DFT results

optB86b-vdW gives N substituting for O (next to 1 Si) in SnGeSi2O8 in P-4 (1 in 16) a computed largest gap near E_F of 2.033 eV and a computed gap between the highest occupied and lowest unoccupied levels of 0.991 eV.